First-principles data

PET-OMat-S (machine-learned potential) predicts that Rh₂Al₃ (P3̄m1) has a formation energy of -0.83 eV atom⁻¹.